{"formula": "Y₂NiGe₆", "sg": "Cmce", "case": "wavelength: 633, thickness: 10", "xc": "r²SCAN, for the best-conducting or the mean polarisation", "remark": "above a zero of ε1 at 0.71 eV that is too damped to count", "energy of the lowest plasmon for the best-conducting or the mean polarisation [eV]": 16.35}
{"formula": "YPt₂In", "sg": "P6₃/mmc", "xc": "r²SCAN, for the best-conducting or the mean polarisation", "remark": "above a zero of ε1 at 2.87 eV that is too damped to count", "energy of the lowest plasmon for the best-conducting or the mean polarisation [eV]": 12.33}
{"formula": "YCoAl2", "sg": "Cmcm", "xc": "r²SCAN, for the best-conducting or the mean polarisation", "remark": "above a zero of ε1 at 3.84 eV that is too damped to count", "energy of the lowest plasmon for the best-conducting or the mean polarisation [eV]": 15.17}
{"formula": "Ca₂Ni₂Cu", "sg": "Immm", "xc": "r²SCAN+rVV10, for the best-conducting or the mean polarisation", "energy of the lowest plasmon for the best-conducting or the mean polarisation [eV]": 7.70}
{"formula": "rock-salt ScBi", "sg": "Fm-3m", "xc": "r²SCAN, for the best-conducting or the mean polarisation", "remark": "above a zero of ε1 at 0.53 eV that is too damped to count", "energy of the lowest plasmon for the best-conducting or the mean polarisation [eV]": 15.27}
{"formula": "Sr3Pd2P3", "sg": "P-62m", "xc": "r²SCAN, for the best-conducting or the mean polarisation", "energy of the lowest plasmon for the best-conducting or the mean polarisation [eV]": 1.87}
{"formula": "Ti₆Sn₂N", "sg": "P-3m1", "xc": "r²SCAN, for the best-conducting or the mean polarisation", "remark": "above a zero of ε1 at 0.19 eV that is too damped to count", "energy of the lowest plasmon for the best-conducting or the mean polarisation [eV]": 16.77}
{"formula": "BiSc₄Te₃", "sg": "I4/mmm", "xc": "r²SCAN, for the best-conducting or the mean polarisation", "remark": "above a zero of ε1 at 1.39 eV that is too damped to count", "energy of the lowest plasmon for the best-conducting or the mean polarisation [eV]": 16.21}
{"formula": "UFeSi", "sg": "Pnma", "xc": "r²SCAN, for the best-conducting or the mean polarisation", "remark": "above a zero of ε1 at 0.40 eV that is too damped to count", "energy of the lowest plasmon for the best-conducting or the mean polarisation [eV]": 16.86}
{"formula": "La₂Cu₂In", "sg": "P4/mbm", "xc": "r²SCAN, for the best-conducting or the mean polarisation", "remark": "above a zero of ε1 at 1.83 eV that is too damped to count", "energy of the lowest plasmon for the best-conducting or the mean polarisation [eV]": 11.94}
{"formula": "CuZr₄S₈", "sg": "P3m1", "xc": "r²SCAN, for the best-conducting or the mean polarisation", "energy of the lowest plasmon for the best-conducting or the mean polarisation [eV]": 0.87}
{"formula": "Ni₄SiB", "sg": "P2₁/m", "xc": "r²SCAN, for the best-conducting or the mean polarisation", "remark": "above a zero of ε1 at 0.79 eV that is too damped to count", "energy of the lowest plasmon for the best-conducting or the mean polarisation [eV]": 20.34}